* monoclinic HfO<sub>2</sub>, La<sub>Hf</sub>–In<sub>Hf</sub> center, charge -1, spin 1/2, about C1 symmetry, nucleus: Hf with 7 O at 2.01 to 2.34 Å, 2.17 Å from the atom with the most spin: PBEsol on HSE06 geometries (remark: this charge is never the stable one) Voronoi atomic spin population ρ -0.011 electrons
* diamond cubic Si (Fd-3m), Cl on Si's site, charge 0, spin 1/2, about C1 symmetry, nucleus: Si with 3 Si at 2.30 to 2.31 Å, 4.35 Å from the atom with the most spin: PBEsol on HSE06 geometries (remark: may be spin-contaminated) Voronoi atomic spin population ρ 0.099 electrons
* cubic Y<sub>2</sub>O<sub>3</sub>, Hf<sub>Y</sub>–F<sub>O</sub> center, charge -2, spin 1, on the Y site with 6 O at a mean 2.28 Å, about C1 symmetry, nucleus: Y with 5 O at 2.26 to 2.34 Å and 1 F at 2.32 Å, 3.69 Å from the atom with the most spin: DD-PBE0 on HSE06 geometries Voronoi atomic spin population ρ 0.047 electrons
* HfSiO<sub>4</sub> (I4<sub>1</sub>/amd), Ti<sub>Hf</sub>–Si<sub>Hf</sub> center, charge -1, spin 1/2, about Cs symmetry, nucleus: Si with 4 O at 1.62 to 1.63 Å, 3.41 Å from the atom with the most spin: PBEsol on HSE06 geometries Voronoi atomic spin population ρ 0.002 electrons
* ordered Hf<sub>0.5</sub>Zr<sub>0.5</sub>O<sub>2</sub> (Pc), Ti<sub>Hf</sub>–Ga<sub>Hf</sub> center, polar orthorhombic phase, Hf and Zr in alternate (001) planes, charge 0, spin 1/2, about C1 symmetry, nucleus: Zr with 7 O at 2.03 to 2.25 Å, 2.18 Å from the atom with the most spin: r2SCAN on HSE06 geometries (remark: a lower, rearranged state exists) Voronoi atomic spin population ρ -0.005 electrons
* 4H-SiC, O<sub>C</sub>–Ge<sub>Si</sub> center, 4H polytype, charge +1, spin 1/2, on the hexagonal site of C and the quasi-cubic site of Si, about Cs symmetry, nucleus: Si with 4 C at 1.86 to 1.89 Å, 2.96 Å from the atom with the most spin: r2SCAN on HSE06 geometries Voronoi atomic spin population ρ 0.023 electrons
* Ge, point defect W<sub>Ge</sub>, at the measured lattice, charge 0, spin 1, about Td symmetry, nucleus: W with 4 Ge at 2.48 Å, part of the defect and with the most spin: r2SCAN on HSE06 geometries Voronoi atomic spin population ρ 1.656 electrons
* α-quartz SiO<sub>2</sub>, Zr<sub>Si</sub>–S<sub>O</sub> center, charge -1, spin 1/2, about C1 symmetry, nucleus: Si with 4 O at 1.60 to 1.62 Å, 5.05 Å from the atom with the most spin: r2SCAN on HSE06 geometries Voronoi atomic spin population ρ 0.003 electrons
* hexagonal La<sub>2</sub>O<sub>3</sub> (P-3m1), Si<sub>La</sub>–N<sub>O</sub> center, charge -1, spin 1/2, on the O site with 4 La at a mean 2.39 Å, about C1 symmetry, nucleus: La with 7 O at 2.40 to 2.91 Å, 3.81 Å from the atom with the most spin: DD-PBE0 on HSE06 geometries (remark: this charge is never the stable one; the cell is far too small for this state) Voronoi atomic spin population ρ 0.123 electrons
* zinc-blende Si<sub>0.5</sub>Ge<sub>0.5</sub> (F-43m), point defect Co<sub>Si</sub>, an ordered alloy, charge -1, spin 1, about Cs symmetry, nucleus: Si with 4 Ge at 2.41 to 2.42 Å, 3.85 Å from the atom with the most spin, mean of 2 alike: PBEsol on HSE06 geometries Voronoi atomic spin population ρ -0.003 electrons
* monoclinic ZrO<sub>2</sub> (P2<sub>1</sub>/c), Ge<sub>Zr</sub>–F<sub>O</sub> center, charge 0, spin 1/2, on the O site with 3 Zr at a mean 2.09 Å, about C1 symmetry, nucleus: F with 2 Zr at 2.10 to 2.22 Å, part of the defect, 2.48 Å from the atom with the most spin: r2SCAN on HSE06 geometries (remark: this charge is never the stable one) Voronoi atomic spin population ρ 0.040 electrons
* zircon (ZrSiO<sub>4</sub>), P<sub>Si</sub>–Al<sub>Si</sub> center, charge +1, spin 1/2, about Cs symmetry, nucleus: Si with 4 O at 1.63 Å, 3.32 Å from the atom with the most spin: r2SCAN on HSE06 geometries Voronoi atomic spin population ρ -0.001 electrons